First-principles data

With HSE06-D3(BJ)//r2SCAN+rVV10, we obtain for the reaction [C5HF6O2]* + Ru(EtCp)2 → EtCp* + [C5HF6O2]Ru(EtCp) (Ru(EtCp)2 = bis(ethylcyclopentadienyl)ruthenium) at a full inhibitor layer of hexafluoroacetylacetone (enol) (bound by Hhfac + NH2* → C5HO2F6* + NH3; 1.7 per nm²) on a-Si3N4 with 4.3 NH2/nm² and 4.3 NH/nm² (surface cell area 1.16 nm²) (remark: not checked against measurements; from a constrained structure, not a true saddle; its edge-sharing tetrahedra may be unusually reactive; one patch of a glass that a learned potential made; the slab has a lower form) a transition-state energy (relative to the separated reactants) of 4.89 eV and an activation barrier (from the adsorbed state) of 5.48 eV.